First-principles data

Compound & Symmetry & System & Functional & Largest shift of a host atom [Å] \\
\hline
Ga6N5P & P3m1 & neutral Li interstitial, 36-atom cell & r2SCAN meta-GGA & 0.110 \\